Simulation summary

CdZnSSe in P3m1 by DFT (r2SCAN) → electron band mass 0.14 m0
Hf5ZrCN5 in Cm, -2.4% uniaxial strain along [001] by DFT-PBEsol → average DOS within approximately ±0.4 eV of the Fermi level 0.275 states/eV per atom, strain energy per atom 8.344 meV atom⁻¹, σ (uniaxial, tension positive) -9.884 GPa
TiSi in Cmmm, #65, -2.4% biaxial strain in the (100) plane by DFT-PBEsol → atomic volume 13.9 A^3/atom
TaReSe3Te in P3m1, #156, at 6 GPa by DFT-PBE → average DOS within approximately ±0.2 eV of the Fermi level 0.809 states/eV per atom